DFT results

compound & system & theory & remark & closest bonding distance of adsorbate N to surface Si [Å] & largest-magnitude change in Si-N bond length on adsorption (signed) [Å] & largest-magnitude change in Si-H bond length on adsorption (signed) [Å] \\
\hline
trisilylamine adsorbed on bare CoSi2(111), ending in a Si-Co-Si trilayer & coverage 0.91 per nm², intact & r2SCAN+rVV10 & at best metastable, as a reacted form is lower in r2SCAN+rVV10 & 2.04 & 0.084 & -0.012 \\